## NaGaSbH [P63mc]
SevenNet-l3i5 (machine-learned potential) results
VRH shear modulus G: 9.74 GPa
VRH-averaged elastic modulus E: 25.35 GPa
elastic modulus C11: 43.65 GPa
elastic modulus C12: 18.31 GPa
elastic modulus C13: 11.59 GPa
elastic modulus C33: 28.32 GPa

## ZrRhGa [P63/mmc]
SevenNet-l3i5 (machine-learned potential) results
VRH shear modulus G: 16.93 GPa
VRH-averaged elastic modulus E: 48.88 GPa
relative energy vs. the P-62m polymorph: 66.99 meV atom⁻¹
Poisson's ratio νH in the Hill approximation: 0.443
longitudinal sound velocity vl (polycrystalline): 4.411 km s⁻¹
transverse wave speed cT in a polycrystalline solid: 1.409 km s⁻¹

## Ag3CuAl2 [Amm2]
SevenNet-l3i5 (machine-learned potential) results
VRH shear modulus G: 15.50 GPa
VRH-averaged elastic modulus E: 44.24 GPa
Poisson's ratio νH in the Hill approximation: 0.427
longitudinal sound velocity vl (polycrystalline): 3.990 km s⁻¹
transverse wave speed cT in a polycrystalline solid: 1.427 km s⁻¹
θD^el: 191.4 K

## PtTi [P213], lattice fixed to that of PtAl
PET-OMat-S (machine-learned potential) results
VRH shear modulus G: 24.97 GPa
VRH-averaged elastic modulus E: 72.57 GPa
elastic modulus C11: 302.5 GPa
elastic modulus C12: 234.8 GPa
elastic modulus C44: 20.33 GPa
Poisson's ratio νH in the Hill approximation: 0.453

## Hg2Zn3Se3Te2 [Cm]
MACE-MPA-0 (machine-learned potential) results
VRH shear modulus G: 17.50 GPa
VRH-averaged elastic modulus E: 46.33 GPa
Poisson's ratio νH in the Hill approximation: 0.324
longitudinal sound velocity vl (polycrystalline): 3.264 km s⁻¹
transverse wave speed cT in a polycrystalline solid: 1.665 km s⁻¹
θD^el: 181.5 K

## Ag2Tl [Cmcm]
PET-OMAD-S (machine-learned potential) results
VRH shear modulus G: 15.23 GPa
VRH-averaged elastic modulus E: 42.56 GPa
Poisson's ratio νH in the Hill approximation: 0.397
longitudinal sound velocity vl (polycrystalline): 2.740 km s⁻¹
transverse wave speed cT in a polycrystalline solid: 1.131 km s⁻¹
θD^el: 141.5 K

## MgCd3SSe3 [P3m1]
PET-OMat-S (machine-learned potential) results
VRH shear modulus G: 16.06 GPa
VRH-averaged elastic modulus E: 43.19 GPa
elastic modulus C11: 68.50 GPa
elastic modulus C12: 38.00 GPa
elastic modulus C13: 31.56 GPa
elastic modulus C33: 76.35 GPa

## Sr2GeO2S2 [C2/m]
r2SCAN results
VRH shear modulus G: 38.36 GPa
VRH-averaged elastic modulus E: 97.64 GPa
Poisson's ratio νH in the Hill approximation: 0.273
longitudinal sound velocity vl (polycrystalline): 5.276 km s⁻¹
transverse wave speed cT in a polycrystalline solid: 2.949 km s⁻¹